Relaxed structures from a DFT study of interstitial H in amorphous In-W-Zn oxide (In:W:Zn = 3:1:2)

They can include metastable forms and reference structures, such as a clean host or a free molecule. Learned potentials proposed many of the starting structures, and made any amorphous part.

A periodic cell (HIn30O95W10Zn20, charge +1), relaxed in HSE06:
156
Lattice="12.8307 0 0 0 12.8307 0 0 0 12.8307" pbc="T T T"
O 12.179 0.313 0.136
O 10.954 2.736 0.116
O 2.291 5.206 0.155
O 0.789 2.79 0.271
O 4.358 2.884 0.331
In 10.824 11.182 0.258
In 8.93 3.337 0.449
O 6.828 10.945 0.544
In 7.065 6.332 0.576
O 9.262 9.542 0.595
O 3.497 8.693 0.665
O 11.598 8.462 0.981
W 12.223 1.804 1.137
In 4.149 4.844 1.06
O 1.023 10.85 1.098
Zn 5.859 1.649 1.156
W 0.79 4.756 1.266
O 6.734 8.413 1.334
In 2.752 1.761 1.384
O 7.822 1.835 1.507
O 9.034 6.869 1.456
In 0.903 8.767 1.519
O 6.251 4.864 1.993
In 8.988 0.068 2.08
W 10.265 7.886 2.12
O 0.916 1.011 2.187
O 2.353 3.727 2.185
O 10.768 11.677 2.213
O 12.495 3.715 2.336
O 0.886 6.201 2.302
O 9.472 3.937 2.421
Zn 4.201 8.208 2.413
O 4.422 1.156 2.45
O 11.133 1.521 2.527
O 4.107 6.262 2.674
In 0.505 11.86 2.895
O 7.775 11.539 3.046
O 2.212 8.514 3.138
Zn 6.907 9.87 3.091
O 11.11 6.773 3.233
Zn 10.964 4.668 3.345
O 9.505 9 3.251
O 12.54 9.831 3.309
O 5.026 9.499 3.542
In 8.291 2.772 3.65
O 6.268 2.191 3.827
W 6.061 5.365 3.768
Zn 10.731 10.503 3.776
Zn 1.839 3.14 3.976
In 2.362 6.622 4.01
O 9.108 0.812 4.089
O 6.393 7.074 4.054
Zn 3.947 10.964 4.196
O 2.104 11.289 4.241
O 7.527 4.66 4.408
W 4.835 1.286 4.472
O 2.968 1.587 4.627
O 5.223 12.397 4.564
In 11.196 1.589 4.709
O 12.505 12.7 4.67
O 4.829 4.57 4.755
In 1.106 9.511 4.822
O 2.089 4.823 4.96
In 8.135 11.89 5.046
O 0.264 2.61 5.085
O 7.272 9.796 5.148
O 11.516 5.103 5.223
Zn 11.632 7.08 5.245
O 9.631 2.993 5.36
In 5.54 8.48 5.424
Zn 1.261 0.85 5.531
O 0.774 7.492 5.46
O 10.005 10.891 5.511
O 3.807 7.228 5.627
O 5.229 1.708 6.168
In 0.435 4.535 6.215
O 4.355 10.13 6.241
O 10.527 8.089 6.414
In 8.782 9.116 6.4
In 3.72 5.321 6.468
O 0.178 10.151 6.533
In 11.81 11.831 6.541
Zn 10.175 4.502 6.607
O 10.882 0.871 6.749
O 6.959 7.66 6.85
O 8.135 12.729 6.918
In 8.9 1.803 6.962
O 8.557 5.386 7.172
O 0.678 0.564 7.424
H 0.942 2.308 7.446
Zn 1.455 7.519 7.365
O 3.602 3.531 7.481
O 5.797 5.161 7.552
O 1.823 5.63 7.556
Zn 11.684 9.137 7.582
In 5.538 2.994 7.826
O 0.605 3.148 7.83
O 11.618 5.484 7.858
W 3.796 10.21 7.942
W 7.262 6.252 8.003
O 10.155 3.081 8.129
O 2.533 8.991 8.082
O 8.129 10.016 8.162
O 7.453 2.497 8.29
O 11.022 10.842 8.336
O 3.237 11.838 8.296
In 11.761 1.778 8.547
In 9.025 11.808 8.612
O 12.665 7.797 8.678
Zn 1.921 0.295 8.872
In 2.258 3.948 8.99
O 8.505 7.369 9.019
O 5.154 9.853 9.002
O 5.968 7.069 9.349
W 11.902 6.282 9.41
Zn 8.944 3.688 9.502
O 10.628 0.258 9.618
In 7.05 8.909 9.588
O 7.534 5.073 9.695
O 2.574 1.987 9.878
Zn 11.918 11.591 9.915
O 7.916 0.113 10.017
O 5.402 3.066 10.051
O 10.567 5.033 10.23
O 0.514 5.543 10.155
Zn 7.065 1.943 10.26
O 3.299 5.128 10.304
O 12.428 2.533 10.369
In 5.406 5.305 10.418
O 0.775 12.493 10.351
O 10.971 7.431 10.617
O 3.357 7.928 10.685
In 8.988 6.347 10.837
Zn 9.689 0.944 11.117
O 7.85 10.208 11.081
Zn 1.051 1.659 11.201
O 8.72 2.594 11.205
In 4.145 1.886 11.305
In 2.049 6.446 11.368
Zn 11.687 3.897 11.453
O 3.097 10.709 11.45
O 11.949 10.49 11.568
Zn 12.095 8.544 11.738
O 5.619 9.259 11.728
O 7.755 7.75 11.82
W 3.872 9.158 11.837
In 7.265 12.215 11.792
O 5.905 0.919 12.007
In 1.387 11.756 12.16
O 1.035 8.033 12.335
O 2.532 0.751 12.37
O 8.383 5.106 12.428
O 5.289 5.868 12.426
O 9.247 12.582 12.712
O 12.454 5.176 12.824
W 7.58 9.388 12.822

A periodic cell (HIn30O95W10Zn20, charge +1), relaxed in r2SCAN:
156
Lattice="12.8307 0 0 0 12.8307 0 0 0 12.8307" pbc="T T T"
W 7.548 9.377 0.001
O 12.171 0.262 0.107
O 10.983 2.725 0.054
O 2.275 5.141 0.134
O 0.804 2.752 0.282
In 10.824 11.101 0.252
O 4.426 2.805 0.424
In 8.935 3.314 0.423
O 6.791 10.944 0.541
In 7.029 6.313 0.571
O 3.495 8.639 0.629
O 9.232 9.527 0.652
O 11.559 8.446 0.919
O 0.987 10.702 1.023
W 12.207 1.76 1.107
In 4.131 4.817 1.069
W 0.76 4.755 1.251
O 6.663 8.397 1.327
In 2.687 1.744 1.375
O 7.826 1.819 1.496
O 8.99 6.851 1.463
In 0.882 8.608 1.515
Zn 5.846 1.878 1.561
O 6.239 4.824 1.988
In 9.055 0.08 2.076
W 10.228 7.891 2.1
O 0.859 0.951 2.192
O 2.34 3.725 2.205
O 0.871 6.251 2.246
O 10.874 11.621 2.236
O 12.48 3.712 2.339
O 9.463 3.93 2.407
Zn 4.219 8.216 2.387
O 11.063 1.5 2.484
O 4.232 1.133 2.604
O 4.108 6.261 2.66
In 0.41 11.732 2.743
O 7.809 11.545 3.029
O 2.242 8.483 3.131
Zn 6.883 9.912 3.082
O 11.112 6.765 3.188
Zn 10.935 4.679 3.331
O 9.462 8.976 3.28
O 12.496 9.688 3.29
O 5.005 9.547 3.508
O 6.173 2.261 3.607
In 8.25 2.787 3.661
W 6.033 5.369 3.765
Zn 10.725 10.421 3.815
Zn 1.751 3.143 3.952
In 2.384 6.599 4.022
O 6.363 7.092 4.026
O 9.1 0.824 4.094
O 2.035 11.256 4.095
Zn 3.889 11.008 4.151
O 7.51 4.677 4.423
W 4.77 1.365 4.534
O 12.444 12.64 4.578
In 11.158 1.653 4.686
O 5.096 12.456 4.691
H 0.482 0.189 4.792
O 4.79 4.582 4.759
In 1.119 9.48 4.79
O 2.989 1.777 4.932
O 0.225 2.596 5.039
O 2.049 4.808 4.976
In 8.162 11.893 5.05
O 7.24 9.824 5.136
O 11.475 5.116 5.187
Zn 11.614 7.097 5.186
O 9.581 3.018 5.369
In 5.504 8.498 5.405
O 0.754 7.459 5.465
O 10.028 10.89 5.528
O 3.788 7.227 5.644
O 5.507 1.886 6.089
O 4.264 10.132 6.176
In 0.39 4.663 6.27
Zn 1.496 1.783 6.386
O 10.511 8.068 6.384
In 8.751 9.09 6.378
In 3.702 5.297 6.514
O 0.173 10.137 6.497
Zn 10.163 4.514 6.6
In 11.888 11.871 6.62
O 10.911 0.895 6.684
O 6.937 7.662 6.824
O 8.138 12.724 6.931
In 8.919 1.797 7.004
O 8.526 5.362 7.139
Zn 1.464 7.559 7.37
O 0.627 0.432 7.513
O 3.567 3.434 7.471
Zn 11.663 9.132 7.532
O 5.744 5.166 7.567
O 1.854 5.688 7.595
O 0.685 3.135 7.669
O 11.594 5.52 7.807
In 5.548 3.02 7.89
W 3.776 10.231 7.908
W 7.252 6.252 7.996
O 10.195 3.098 8.123
O 2.48 9.043 8.111
O 8.123 10 8.149
O 3.278 11.886 8.272
O 7.475 2.477 8.37
O 11.042 10.827 8.352
In 11.912 1.869 8.472
In 9.079 11.773 8.587
O 12.65 7.833 8.657
Zn 1.944 0.259 8.925
O 5.164 9.838 8.929
In 2.154 3.86 8.991
O 8.504 7.369 8.989
W 11.868 6.317 9.385
O 5.956 7.071 9.353
Zn 8.943 3.666 9.494
O 10.773 0.355 9.57
In 7.038 8.912 9.592
O 7.538 5.068 9.673
O 2.629 1.909 9.877
Zn 11.93 11.625 9.917
O 8.098 0.078 10.028
O 5.399 3.133 10.081
O 0.474 5.567 10.13
O 10.554 5.025 10.208
Zn 7.069 1.909 10.3
O 12.655 2.695 10.291
O 3.251 5.052 10.283
In 5.367 5.304 10.403
O 0.783 12.501 10.378
O 10.927 7.453 10.602
O 3.377 7.864 10.63
In 8.967 6.329 10.83
Zn 9.741 0.929 11.055
O 7.882 10.19 11.095
Zn 1.093 1.634 11.212
O 8.759 2.577 11.2
In 4.183 1.86 11.32
In 2.044 6.396 11.331
Zn 11.699 3.894 11.396
O 3.083 10.652 11.374
O 11.95 10.467 11.524
O 5.964 0.89 11.701
Zn 12.101 8.527 11.701
O 5.625 9.243 11.665
O 7.74 7.732 11.823
W 3.87 9.104 11.791
In 7.32 12.206 11.787
In 1.392 11.686 12.14
O 1.028 7.977 12.292
O 2.542 0.701 12.385
O 8.346 5.084 12.415
O 5.231 5.875 12.423
O 9.293 12.567 12.73
O 12.425 5.158 12.797

A periodic cell (HIn30O95W10Zn20, charge +1), relaxed in HSE06:
156
Lattice="12.8307 0 0 0 12.8307 0 0 0 12.8307" pbc="T T T"
O 12.153 0.286 0.125
O 10.992 2.736 0.061
O 2.296 5.154 0.14
In 10.788 11.149 0.241
O 0.817 2.742 0.282
O 4.454 2.802 0.424
In 8.941 3.3 0.421
O 6.831 10.941 0.496
In 7.047 6.294 0.563
O 3.479 8.649 0.644
O 9.233 9.505 0.623
O 11.561 8.413 0.944
O 1.007 10.73 1.009
W 12.207 1.774 1.113
In 4.143 4.822 1.058
W 0.784 4.743 1.249
O 6.691 8.404 1.336
In 2.705 1.757 1.379
O 7.805 1.829 1.493
O 8.982 6.846 1.481
In 0.874 8.642 1.491
Zn 5.839 1.922 1.64
In 8.962 0.053 2.05
O 6.222 4.833 1.991
W 10.222 7.88 2.101
O 0.888 0.941 2.171
O 2.347 3.719 2.196
O 10.77 11.649 2.206
O 12.496 3.707 2.324
O 0.873 6.209 2.256
O 9.469 3.897 2.411
Zn 4.179 8.208 2.409
O 11.117 1.513 2.5
O 4.224 1.183 2.643
O 4.102 6.247 2.672
In 0.481 11.753 2.749
O 7.714 11.571 3.048
O 2.193 8.458 3.113
Zn 6.872 9.883 3.092
O 11.091 6.767 3.2
Zn 10.946 4.674 3.317
O 9.479 8.986 3.256
O 12.504 9.766 3.258
O 4.989 9.517 3.536
O 6.19 2.235 3.669
In 8.257 2.78 3.668
W 6.017 5.369 3.765
Zn 10.722 10.467 3.785
Zn 1.733 3.144 3.95
In 2.369 6.595 4.026
O 6.361 7.077 4.041
O 9.104 0.816 4.051
O 2.053 11.217 4.098
Zn 3.907 10.991 4.186
O 7.492 4.671 4.393
W 4.756 1.377 4.574
O 12.445 12.642 4.562
H 0.435 0.288 4.747
In 11.13 1.632 4.686
O 5.049 12.478 4.727
O 4.792 4.583 4.766
In 1.082 9.48 4.771
O 2.981 1.791 4.95
O 0.207 2.564 5.028
O 2.03 4.811 4.972
In 8.179 11.89 5.036
O 7.242 9.798 5.127
O 11.482 5.097 5.197
Zn 11.602 7.077 5.202
O 9.56 2.986 5.382
In 5.509 8.474 5.418
O 0.746 7.479 5.457
O 10.019 10.89 5.511
O 3.787 7.21 5.631
O 5.461 1.885 6.131
O 4.316 10.112 6.226
In 0.389 4.657 6.274
In 8.749 9.081 6.346
Zn 1.475 1.773 6.382
O 10.502 8.081 6.374
In 3.685 5.297 6.508
O 0.162 10.151 6.476
Zn 10.153 4.498 6.598
In 11.931 11.899 6.63
O 10.925 0.893 6.683
O 6.929 7.652 6.848
O 8.161 12.723 6.907
In 8.929 1.787 7.028
O 8.517 5.371 7.125
Zn 1.45 7.561 7.371
O 0.638 0.436 7.542
O 3.578 3.473 7.499
Zn 11.645 9.162 7.517
O 5.752 5.174 7.567
O 1.838 5.688 7.577
O 0.692 3.138 7.658
O 11.58 5.523 7.819
In 5.548 3.046 7.908
W 3.798 10.216 7.937
W 7.257 6.237 8.002
O 10.196 3.087 8.127
O 2.506 9.033 8.113
O 8.142 9.98 8.116
O 11.057 10.87 8.345
O 3.281 11.859 8.281
O 7.464 2.466 8.36
In 11.927 1.889 8.485
In 9.098 11.742 8.536
O 12.62 7.842 8.639
Zn 1.961 0.248 8.952
In 2.148 3.854 8.998
O 8.501 7.356 8.993
O 5.166 9.837 8.978
W 11.853 6.336 9.377
O 5.964 7.063 9.362
Zn 8.956 3.664 9.511
In 7.056 8.898 9.55
O 10.844 0.402 9.594
O 7.548 5.068 9.659
O 2.647 1.913 9.888
O 8.169 0.034 9.985
Zn 11.937 11.648 9.954
O 5.394 3.176 10.085
O 0.458 5.622 10.125
O 10.558 5.032 10.215
Zn 7.077 1.883 10.257
O 12.72 2.751 10.268
O 3.218 5.073 10.279
In 5.333 5.324 10.399
O 0.817 12.494 10.429
O 10.915 7.45 10.59
O 3.368 7.862 10.67
In 8.962 6.317 10.826
Zn 9.737 0.92 11.04
O 7.846 10.147 11.065
Zn 1.107 1.649 11.218
O 8.744 2.562 11.2
In 4.208 1.874 11.312
In 2.019 6.403 11.345
Zn 11.722 3.902 11.393
O 3.137 10.654 11.399
O 5.936 0.798 11.501
O 11.855 10.46 11.523
Zn 12.068 8.541 11.712
O 5.625 9.195 11.727
In 7.311 12.158 11.698
O 7.757 7.711 11.841
W 3.881 9.095 11.817
In 1.495 11.726 12.17
O 1.003 7.982 12.297
O 2.595 0.72 12.401
O 8.375 5.075 12.425
O 5.257 5.857 12.423
O 9.241 12.573 12.709
O 12.466 5.154 12.798
W 7.551 9.354 12.827

A periodic cell (HIn30O95W10Zn20, charge +1), relaxed in r2SCAN:
156
Lattice="12.8307 0 0 0 12.8307 0 0 0 12.8307" pbc="T T T"
W 7.617 9.391 0.015
O 12.227 0.258 0.114
O 2.317 5.173 0.141
O 0.83 2.767 0.245
In 10.839 11.205 0.223
O 4.468 2.783 0.393
In 8.96 3.28 0.358
O 7.087 11.063 0.509
In 7.073 6.313 0.622
O 9.325 9.438 0.581
O 3.491 8.753 0.721
O 11.633 8.407 0.955
W 12.215 1.78 1.086
In 4.163 4.793 1.089
W 0.792 4.757 1.22
O 1.091 10.859 1.152
In 2.705 1.755 1.339
O 7.771 1.791 1.419
O 6.748 8.485 1.402
O 8.996 6.882 1.537
Zn 5.801 1.858 1.578
In 0.907 8.764 1.552
In 8.751 12.737 1.948
O 6.268 4.795 2.008
W 10.277 7.914 2.13
O 0.883 1.031 2.223
O 2.364 3.715 2.187
O 10.51 11.602 2.157
O 12.479 3.704 2.297
O 9.45 3.899 2.346
O 0.877 6.19 2.283
O 11.06 1.508 2.413
Zn 4.158 8.169 2.438
O 4.203 1.081 2.597
O 4.112 6.224 2.679
In 0.679 11.858 2.97
Zn 6.864 9.78 3.077
O 7.457 11.576 3.065
Zn 10.95 4.688 3.218
O 11.121 6.736 3.229
O 2.213 8.434 3.174
O 9.582 9.042 3.287
O 12.548 9.762 3.26
In 8.225 2.671 3.502
O 6.128 2.258 3.573
O 4.971 9.448 3.572
W 6.075 5.259 3.808
Zn 1.654 3.078 3.88
Zn 10.839 10.672 3.852
O 9.037 0.748 3.982
In 2.359 6.524 4.006
O 6.419 6.971 4.099
Zn 3.98 10.938 4.285
O 2.132 11.175 4.304
W 4.733 1.358 4.533
O 7.535 4.515 4.453
O 12.133 12.33 4.485
In 11.185 1.375 4.572
O 4.781 4.536 4.781
In 1.084 9.4 4.808
O 5.08 12.466 4.757
O 2.953 1.75 4.898
O 0.137 2.522 4.949
O 2.002 4.732 4.95
In 8.082 11.859 5.011
O 7.212 9.714 5.081
O 9.629 2.881 5.207
H 10.047 3.767 5.243
Zn 11.562 7.043 5.196
O 11.297 5.016 5.267
In 5.488 8.398 5.419
O 0.694 7.364 5.473
O 3.743 7.169 5.641
O 9.9 10.822 5.564
O 5.469 1.929 6.067
Zn 1.4 1.664 6.237
In 0.349 4.634 6.226
In 8.758 9.054 6.285
O 4.375 10.066 6.28
O 10.485 7.975 6.449
In 3.638 5.253 6.515
O 0.183 10.055 6.531
In 12.034 11.886 6.582
O 10.912 0.882 6.687
O 6.906 7.663 6.887
O 8.091 12.785 6.851
In 8.965 1.809 7.017
Zn 10.247 4.821 7.026
O 8.471 5.354 7.124
Zn 1.42 7.532 7.376
O 0.663 0.393 7.505
O 3.553 3.444 7.518
Zn 11.592 9.158 7.521
O 0.7 3.082 7.552
O 5.721 5.17 7.564
O 1.797 5.654 7.594
In 5.526 3.022 7.889
O 11.759 5.607 7.878
W 7.197 6.235 8.026
W 3.814 10.153 7.985
O 10.213 3.153 8.109
O 2.541 8.931 8.144
O 8.131 9.98 8.06
O 7.488 2.521 8.319
O 11.082 10.901 8.336
O 3.258 11.797 8.292
In 11.977 1.908 8.435
In 9.112 11.747 8.395
O 12.636 7.947 8.71
Zn 1.991 0.246 8.917
In 2.077 3.836 9.008
O 8.531 7.347 9.003
O 5.181 9.83 9.067
O 5.97 7.063 9.389
Zn 8.928 3.678 9.506
W 11.9 6.449 9.483
In 7.098 8.907 9.533
O 10.943 0.495 9.606
O 7.533 5.066 9.688
O 2.68 1.885 9.831
O 8.224 0.083 9.855
Zn 11.968 11.684 9.914
O 5.417 3.148 10.079
Zn 7.077 1.882 10.209
O 0.056 2.914 10.182
O 10.58 5.087 10.193
O 0.499 5.75 10.244
O 3.232 5.076 10.266
In 5.342 5.297 10.443
O 0.814 12.566 10.392
O 10.933 7.521 10.704
O 3.544 7.883 10.746
In 8.955 6.346 10.847
Zn 9.772 0.949 10.997
O 7.926 10.134 11.036
Zn 1.135 1.668 11.177
O 8.731 2.572 11.157
In 4.209 1.825 11.28
O 5.959 0.761 11.443
Zn 11.781 3.938 11.355
In 2.138 6.476 11.374
O 3.034 10.681 11.386
O 12.045 10.528 11.563
In 7.369 12.139 11.553
Zn 12.156 8.577 11.78
O 7.687 7.728 11.853
W 3.893 9.201 11.883
O 5.635 9.445 11.855
In 1.355 11.731 12.178
O 1.115 8.08 12.331
O 2.576 0.722 12.364
O 8.396 5.101 12.438
O 5.274 5.863 12.467
O 9.286 12.603 12.578
O 11.023 2.726 12.79
O 12.445 5.192 12.79

A periodic cell (HIn30O95W10Zn20, charge +1), relaxed in HSE06:
156
Lattice="12.8307 0 0 0 12.8307 0 0 0 12.8307" pbc="T T T"
W 7.612 9.376 0.004
O 12.229 0.272 0.133
O 0.841 2.756 0.248
O 2.332 5.191 0.161
In 10.818 11.24 0.222
O 4.486 2.778 0.393
In 8.969 3.269 0.357
O 7.089 11.052 0.46
In 7.086 6.291 0.605
O 9.309 9.428 0.572
O 3.501 8.759 0.714
O 11.615 8.391 0.977
W 12.222 1.786 1.093
In 4.174 4.793 1.077
W 0.814 4.732 1.228
O 1.114 10.886 1.157
In 2.722 1.753 1.345
O 7.765 1.798 1.42
O 6.748 8.499 1.387
In 0.882 8.808 1.543
Zn 5.802 1.879 1.621
O 8.965 6.884 1.558
In 8.707 12.736 1.934
O 6.251 4.802 2.007
W 10.256 7.901 2.131
O 10.453 11.608 2.143
O 0.905 1.024 2.214
O 2.37 3.699 2.178
O 12.486 3.68 2.284
O 9.457 3.869 2.345
O 0.873 6.122 2.318
O 11.103 1.498 2.426
Zn 4.119 8.157 2.443
O 4.207 1.11 2.62
O 4.104 6.207 2.685
In 0.696 11.878 2.984
Zn 6.816 9.797 3.067
O 7.412 11.598 3.059
Zn 10.957 4.68 3.204
O 11.096 6.727 3.227
O 2.164 8.408 3.152
O 12.552 9.809 3.238
O 9.598 9.034 3.281
In 8.234 2.669 3.508
O 6.147 2.233 3.617
O 4.938 9.431 3.58
W 6.063 5.262 3.802
Zn 10.838 10.702 3.844
Zn 1.643 3.081 3.881
O 9.039 0.75 3.958
In 2.35 6.521 4.011
O 6.41 6.961 4.097
Zn 3.973 10.932 4.305
O 2.122 11.15 4.301
O 7.522 4.518 4.422
O 12.138 12.333 4.497
W 4.729 1.365 4.556
In 11.184 1.364 4.582
O 4.79 4.539 4.787
In 1.05 9.401 4.791
O 5.045 12.479 4.774
O 2.957 1.763 4.901
O 0.129 2.508 4.95
O 1.989 4.738 4.954
In 8.081 11.867 4.981
O 7.187 9.696 5.061
O 9.632 2.868 5.219
H 10.082 3.734 5.25
Zn 11.548 7.032 5.201
O 11.308 5.002 5.281
In 5.481 8.38 5.412
O 0.683 7.387 5.47
O 9.849 10.817 5.537
O 3.745 7.148 5.627
O 5.432 1.92 6.097
Zn 1.402 1.681 6.24
In 0.351 4.641 6.237
In 8.738 9.045 6.23
O 4.388 10.045 6.294
O 10.468 8.003 6.423
In 3.624 5.249 6.512
O 0.159 10.077 6.507
In 12.09 11.927 6.606
O 10.928 0.887 6.704
O 8.101 12.791 6.815
O 6.886 7.633 6.885
In 8.982 1.799 7.037
Zn 10.241 4.815 7.03
O 8.461 5.355 7.132
Zn 1.399 7.534 7.383
O 0.694 0.41 7.524
O 3.559 3.472 7.545
Zn 11.563 9.198 7.501
O 0.705 3.097 7.55
O 5.727 5.161 7.578
O 1.788 5.658 7.584
In 5.525 3.03 7.902
O 11.741 5.622 7.892
W 7.194 6.225 8.028
O 8.117 9.94 8.019
W 3.822 10.141 7.985
O 10.213 3.148 8.118
O 2.542 8.941 8.136
O 7.482 2.5 8.31
O 11.075 10.963 8.327
In 9.083 11.695 8.322
O 3.279 11.779 8.285
In 12.001 1.947 8.447
O 12.595 7.966 8.692
Zn 2.023 0.236 8.937
In 2.08 3.834 9.027
O 8.514 7.335 9.006
O 5.179 9.812 9.065
O 5.97 7.047 9.392
Zn 8.929 3.675 9.518
W 11.883 6.476 9.48
In 7.095 8.89 9.509
O 11.08 0.591 9.702
O 7.537 5.063 9.686
O 8.317 0.039 9.822
O 2.71 1.882 9.845
Zn 11.971 11.715 9.944
O 5.415 3.16 10.083
Zn 7.086 1.867 10.184
O 0.136 2.978 10.174
O 10.591 5.099 10.205
O 0.485 5.824 10.245
O 3.209 5.094 10.278
In 5.316 5.298 10.434
O 0.862 12.547 10.425
O 10.917 7.53 10.692
In 8.947 6.334 10.841
O 3.508 7.893 10.765
Zn 9.788 0.954 10.993
O 7.904 10.104 11.012
Zn 1.152 1.669 11.169
O 8.717 2.559 11.16
O 5.958 0.693 11.31
In 4.241 1.813 11.282
Zn 11.815 3.95 11.357
In 2.117 6.485 11.4
O 3.075 10.69 11.413
In 7.398 12.113 11.498
O 11.99 10.536 11.573
Zn 12.127 8.594 11.794
O 7.704 7.711 11.866
W 3.904 9.197 11.889
O 5.64 9.4 11.854
In 1.42 11.758 12.205
O 2.619 0.73 12.38
O 8.429 5.094 12.446
O 1.086 8.084 12.357
O 5.298 5.836 12.459
O 9.264 12.61 12.572
O 11.034 2.726 12.797
O 12.485 5.186 12.802

A periodic cell (HIn30O95W10Zn20, charge -1), relaxed in r2SCAN:
156
Lattice="12.8307 0 0 0 12.8307 0 0 0 12.8307" pbc="T T T"
O 2.308 5.197 0.136
O 12.252 0.266 0.158
In 10.835 11.232 0.215
O 0.847 2.771 0.258
O 4.498 2.797 0.403
In 8.973 3.309 0.429
O 6.98 11.11 0.38
O 9.249 9.528 0.541
In 7.047 6.355 0.624
O 3.454 8.682 0.709
O 11.58 8.546 0.929
W 12.229 1.798 1.124
In 4.149 4.82 1.066
W 0.798 4.756 1.239
O 1.121 10.878 1.193
In 2.735 1.765 1.346
O 6.706 8.531 1.368
O 7.785 1.833 1.463
O 8.96 6.945 1.513
Zn 5.846 1.931 1.633
In 0.855 8.793 1.557
In 8.764 12.785 1.942
O 6.232 4.796 1.993
W 10.229 8.002 2.105
O 0.927 1.047 2.24
O 2.387 3.728 2.185
O 10.517 11.625 2.152
O 12.492 3.701 2.296
O 0.872 6.187 2.306
O 9.467 3.912 2.405
O 11.107 1.522 2.473
Zn 4.107 8.163 2.453
O 4.258 1.125 2.603
O 4.072 6.22 2.691
Zn 6.823 9.782 3.039
O 7.447 11.569 2.993
In 0.628 11.902 2.997
O 11.122 6.86 3.153
O 2.179 8.448 3.16
Zn 10.94 4.687 3.301
O 9.519 9.109 3.279
O 12.527 9.819 3.279
O 6.186 2.263 3.644
O 4.933 9.453 3.562
In 8.294 2.718 3.672
W 6.032 5.29 3.784
Zn 1.695 3.053 3.879
Zn 10.805 10.729 3.878
O 9.038 0.725 3.963
In 2.298 6.535 4.036
O 6.372 7.016 4.013
Zn 3.97 10.948 4.286
O 2.124 11.229 4.313
O 7.516 4.61 4.434
O 12.07 12.369 4.509
W 4.781 1.348 4.553
In 11.11 1.444 4.705
O 5.134 12.445 4.744
O 4.774 4.533 4.778
In 1.087 9.447 4.81
O 2.993 1.719 4.884
O 0.208 2.409 4.926
O 1.993 4.71 4.957
O 7.168 9.711 5.041
In 8.016 11.866 4.962
O 11.469 5.146 5.089
Zn 11.625 7.065 5.194
O 9.547 2.864 5.404
In 5.495 8.378 5.419
O 0.754 7.442 5.455
O 3.757 7.153 5.64
O 9.821 10.842 5.578
O 5.451 1.903 6.111
Zn 1.459 1.516 6.206
In 0.323 4.403 6.234
In 8.734 9.008 6.197
O 4.353 10.04 6.254
O 10.523 8.07 6.353
In 3.592 5.253 6.505
O 0.173 10.061 6.54
Zn 10.249 4.377 6.607
In 12.041 11.881 6.6
O 10.86 0.794 6.803
H 11.672 3.424 6.815
O 7 7.565 6.796
O 7.971 12.737 6.82
In 8.874 1.748 7.112
O 8.598 5.263 7.114
Zn 1.345 7.487 7.389
O 0.706 0.274 7.475
O 5.816 5.146 7.514
Zn 11.575 9.177 7.533
O 0.961 2.872 7.588
O 3.595 3.52 7.578
O 1.691 5.601 7.559
In 5.512 3.041 7.934
O 11.391 5.7 7.893
W 7.327 6.145 7.973
O 8.076 9.893 7.989
W 3.787 10.117 7.961
O 2.509 8.901 8.117
In 9.076 11.642 8.248
O 10.085 2.979 8.324
O 3.261 11.765 8.273
In 11.992 1.992 8.394
O 7.372 2.421 8.395
O 11.074 10.923 8.376
O 12.604 7.955 8.699
Zn 2.017 0.259 8.891
O 8.552 7.316 8.987
O 5.153 9.79 9.038
In 2.082 3.825 9.065
O 5.968 7.039 9.311
W 11.781 6.46 9.431
In 7.069 8.842 9.492
Zn 9.015 3.732 9.655
O 7.571 5.056 9.681
O 8.481 0.039 9.784
O 2.747 1.847 9.835
O 11.291 0.674 9.854
Zn 12.007 11.732 9.924
O 0.423 5.743 10.133
O 0.187 3.01 10.187
O 5.385 3.255 10.167
Zn 7.057 2.06 10.297
O 3.183 5.123 10.274
O 10.568 5.072 10.35
In 5.289 5.389 10.424
O 0.929 12.51 10.402
O 10.851 7.577 10.67
O 3.437 7.86 10.71
In 8.943 6.363 10.884
Zn 9.851 1.017 10.957
O 7.856 10.133 10.963
Zn 1.133 1.621 11.132
O 5.99 0.745 11.3
In 4.232 1.821 11.302
O 8.709 2.554 11.257
In 1.998 6.465 11.35
Zn 11.848 3.937 11.376
O 3.044 10.656 11.424
In 7.469 12.189 11.438
O 12.049 10.557 11.563
Zn 12.097 8.602 11.743
O 7.67 7.745 11.838
O 5.593 9.339 11.812
W 3.85 9.136 11.873
In 1.382 11.737 12.219
O 1.042 8.086 12.331
O 2.609 0.722 12.386
O 8.348 5.102 12.468
O 5.249 5.931 12.467
O 9.289 12.633 12.579
O 11.039 2.743 12.825
O 12.475 5.221 12.796
W 7.547 9.443 12.792
